Crystal	Symmetry	System	Method	Shortest Pd–P separation, defect charge -2 [Å]	Displacement of Pd from the lattice site in charge state -2 [Å]
InAlP2	P-4m2, No. 115	Pd dopant on an Al site	r2SCAN	2.38	0.01